Simulation summary

Task: estimate the r²SCAN+U result for FeB2O4 [P-1] (at 600 K).
Answer: 50% thermal conductivity accumulation frequency at 100 nm grain size 184 cm⁻¹ and 90% thermal conductivity accumulation frequency at 100 nm grain size 694 cm⁻¹

Task: estimate the r2SCAN result for SrZnF4 [I41/a] (at 300 K).
Answer: 50% thermal conductivity accumulation frequency at 100 nm grain size 58 cm⁻¹ and 90% thermal conductivity accumulation frequency at 100 nm grain size 186 cm⁻¹